First-principles data

| Crystal | Symmetry | Case | Theory | Result |
|---|---|---|---|---|
| monoclinic Ag2HgS3SnTe | #8 | (010) surface, 8.2 Å film | GGA-PBEsol | EA 4.51 eV |
| CaRu6P4 | P-6m2 | O substituting for P (9-fold site), 1 in 12 | r2SCAN+rVV10 | DOS near E_F (about ±0.4 eV) 0.616 states/eV per atom |
| monoclinic GeI4Pb | #12 | ultrathin sheet, 2 layers | r²SCAN | EA 3.76 eV |
| TiW2CrN2 | P4mm | (110) surface, 4.2 Å film | GGA-PBEsol | DOS near E_F (about ±0.2 eV) 0.773 states/eV per atom |